First-principles data

According to PBEsol, Pb3Nb2O8 (C2) (remark: doubtful) has an electron effective mass m* of 1.17 m0.